crystal & space group & method & site magnetic moment (max.) [μB] & magnetic polarization J [T] & FM stabilisation energy against the most favourable competing order [meV per magnetic atom] \\
\hline
Ni3MoO6 & R3 & r2SCAN & 1.57 & 0.00 & -17 \\